Computed values

* β-GeSe2 (P21/c): optB86b-vdW magnetic moment per atom 0.00 μB/atom
* Pd6SbSr2 (C2/m): r²SCAN magnetic moment per atom 0.00 μB/atom